- tetragonal LiInS2 (lithium indium disulfide) (space group P-4m2, no. 115): r2SCAN a-axis lattice constant 3.967 Å, cell parameter along the c axis 5.745 Å, density ρ 3.413 g/cm3, average nearest-neighbor distance 2.435 Å; vs experimental value: LiInS2 (Pna21): density 3.52 g/cm³ (single crystal, as-grown, yellowish)
- Cd3ZnSe4 (space group R3m): HSE06 a-axis lattice constant 4.260 Å, cell parameter along the c axis 41.99 Å, density ρ 5.423 g/cm3, average nearest-neighbor distance 2.585 Å
- Cd3HgS2Se2 (space group Pmm2): HSE06 a-axis lattice constant 4.262 Å, b 8.518 Å, cell parameter along the c axis 6.019 Å, density ρ 5.775 g/cm3, average nearest-neighbor distance 2.586 Å, average distance d_avg from Cd to the 4 nearest atoms 2.605 Å
- monoclinic Ge2 Si2 Sn1 (space group Cm, no. 8), pressurized to 1 GPa: r2SCAN a-axis lattice constant 13.43 Å, b 4.043 Å, cell parameter along the c axis 9.909 Å, density ρ 4.532 g/cm3, average nearest-neighbor distance 2.428 Å, shortest Si–neighbor distance in the first coordination shell 2.375 Å